| Crystal | Case | Theory | Remark | Thermochemical threshold energy at 0 K [eV] |
|---|---|---|---|---|
| the gas-phase dissociative electron attachment e⁻ + NHCl2 → NCl2 + H⁻ | - | CCSD(T)//ωB97X-D3(BJ) | not checked against measurements | 2.65 |
| electron-induced heterolysis Mo(OH)$_2$ → Mo(OH)⁺ + OH⁻ in the gas phase | - | CCSD(T)//ωB97X-D3(BJ) | not checked against measurements | 10.13 |
| dissociative electron attachment to gas-phase Fe(CO)$_2$(NO)$_2$ forming NO⁻ and Fe(CO)$_2$(NO) | - | B2GP-PLYP-D3(BJ)//ωB97X-D3(BJ) | not checked against measurements | 1.35 |
| fragmentation of an isolated Ge(SH)$_2$ molecule into Ge(SH)⁻ and SH upon electron attachment | - | ωB97M-V//ωB97X-D3(BJ) | not checked against measurements | 2.32 |
| gas-phase dissociative electron attachment e⁻ + MeNO2 → CH2NO2⁻ + H | parent molecule: nitromethane | ωB97M-V//ωB97X-D3(BJ) | not checked against measurements | 1.81 |
| gas-phase dissociative ionization e⁻ + AlHPh → AlH⁺ + Ph + 2 e⁻ | - | PBE0-D3(BJ)//ωB97X-D3(BJ) | not checked against measurements | 10.61 |
| gas-phase dissociative ionization e⁻ + NbMe3 → NbMe2 + CH3⁺ + 2 e⁻ | - | r²SCAN-D4//ωB97X-D3(BJ) | not checked against measurements | 12.78 |
| reaction SiCl$_3$(OH)(g) + e⁻ → SiCl$_2$(OH)⁻(g) + Cl(g) | - | PBE0-D3(BJ)//ωB97X-D3(BJ) | not checked against measurements | 2.24 |
| the gas-phase dissociative electron attachment e⁻ + SiMe(NMe2)3 → SiMe(NMe2)2 + NMe2⁻ | - | ωB97M-V//ωB97X-D3(BJ) | not checked against measurements | 3.81 |
| gas-phase dissociative electron attachment e⁻ + BMe2(OH) → BMe2⁻ + OH | - | B2GP-PLYP-D3(BJ)//ωB97X-D3(BJ) | not checked against measurements | 6.37 |
| reaction CFCl(g) + e⁻ → CF⁻(g) + Cl(g) | - | CCSD(T)//ωB97X-D3(BJ) | not checked against measurements | 2.95 |
| the gas-phase ion-pair formation e⁻ + Mo(CO)2(NH3) → Mo(CO)2⁻ + NH3⁺ + e⁻ | - | B2GP-PLYP-D3(BJ)//ωB97X-D3(BJ) | not checked against measurements; a ground state's spin is unsure | 10.16 |